Computed values

V_O + 1H defect complex in a-InGaZnO<sub>4</sub> (3 K/ps quench), defect charge state +1, H forming bonds of 1.71 Å with Ga and of 1.82 and 1.89 Å with Zn, minimum H–O separation 2.52 Å | r2SCAN (remark: a learned potential made the glass; this method's wavenumbers just missed their lab check) | highest-frequency H vibrational mode (harmonic): 1553 cm^-1 | Bader net charge on hydrogen: -0.49 e
densified SiO<sub>2</sub> glass, one triplet O2 molecule, at the bottleneck of one simulation cell, in a ring of 7 Si and 7 O, centered 1.87 Å from the nearest atom of the unperturbed glass, shortest O–O contact 2.36 Å | r2SCAN+rVV10 (remark: not checked against measurements; the glass is a bond-switching model; the search can miss sites where the gas takes an electron or reacts) | permeation energy barrier ΔE<sub>perm</sub> (top of the easiest pathway through the glass, with the free gas as zero): 1.88 eV | percolation barrier for diffusion through the glass, measured from the deepest site: 1.83 eV | zero-point energy correction to the permeation barrier: 0.07 eV